Simulation summary

compound, symmetry, system, theory, remark, result
Na4PbO3, Cc, -, MACE-MPA-0 (machine-learned potential), -, volume 18.0 Å³/atom
Hf2Si4C3Ge3, P3m1, -, PET-OMAD-S (machine-learned potential), -, bulk modulus 109 GPa
InGa3Al2P6, P3m1, -, DFT-LDA, -, volume 20.6 Å³/atom
MnCo3, Pm-3m, -, MEAM (force field), -, volume 11.2 Å³/atom
Al5InN6, P3m1, under 20 GPa pressure, GGA-PBEsol, -, theoretical smallest direct gap 1.544 eV
Sn3SSe5, -, nanosheet, HSE03, doubtful, ionization energy 6.45 eV
CuPtWTi, P4mm, -, PET-OMat-S (machine-learned potential), without LO-TO splitting, highest zone-center phonon frequency 253 cm-1
Co3Ti3Ge2Si, P-6, -, GGA-PBE, -, density of states within about 0.2 eV of the Fermi level 0.816 states/eV per atom
Pb3SeTe2, C2/m, -, GGA-PBEsol, -, formation energy -0.42 eV/atom
MgZnO2, P4/mmm, -1.5% uniaxial strain along [110], GGA-PBEsol, -, lowest optical phonon at the zone centre (negative if imaginary) 177.1 cm⁻¹; mean electronic relative permittivity 4.256
Fe2Ba3O5F2, I4/mmm, -, r²SCAN, -, "theoretical gap between filled and empty bands at the mesh's k-points, which can be wider than the band gap (0 if under 0.1 eV) 1.78 eV"
Ti2HfO6, C222, under 2 GPa pressure, PET-MAD-S 1.6 (machine-learned potential), -, volume 20.7 Å³/atom